α-GeSe, biaxially strained by -3% in the (100) plane | rev-vdW-DF2 | computed E$_{gap}$: 0.00 eV [observed: unstrained GeSe (orthorhombic, Pnma): band gap = 1.16 eV]
TaInO$_4$ (Cmmm, No. 65) | DFT (r2SCAN) | computed E$_{gap}$: 2.91 eV